Calculated properties

formula	space group	system	theory	remark	result
delta′-dititanium nitride (1 1 0)	-	7.3 Å film	DFT (LDA)	-	density of states within about 0.2 eV of the Fermi level 0.892 states/eV per atom
Cs₂GeCS	P-6m2	-	DFT (PBE)	doubtful: it includes the strain energy of another functional's geometry	energy of formation 0.38 eV per atom
Te2As2S	C2/m	(010) surface, 7.7 Å film	DFT (PBE)	-	electron affinity 4.32 eV
NiCoAl (1 1 0)	F-43m	9.7 Å film	DFT (PBE)	-	mean distance to the nearest neighbour 2.325 Å; distance between the film's outermost nuclei 8.033 Å; shortest distance between two atoms 2.275 Å
InAlO₃	Cm	-	DFT (PBE)	doubtful	hole mass (harmonic mean over directions) 2.800 m_e
ordered Ge₀.₅Si₀.₅O₂	I-4	Ga incorporated on the Si sublattice, under +2.25% of biaxial strain in the (001) plane, 1 in 4	PBE+D3	-	net spin moment of the cell 1 μB; largest spin moment on one atom 0.122 μB
HfTi₂Si₃C₆	Cm	-	mBJ	-	calculated band gap 1.68 eV
ordered Ge₀.₂₅Sn₀.₃₇₅Si₀.₃₇₅	R3m	-	DFT (PBEsol)	-	density 4.689 g/cm³; mean distance to the nearest neighbour 2.515 Å; lattice constant a 4.185 Å; lattice constant c 41.03 Å; mean distance from Si to its 4 nearest neighbours 2.548 Å; mean distance from Sn to its 4 nearest neighbours 2.592 Å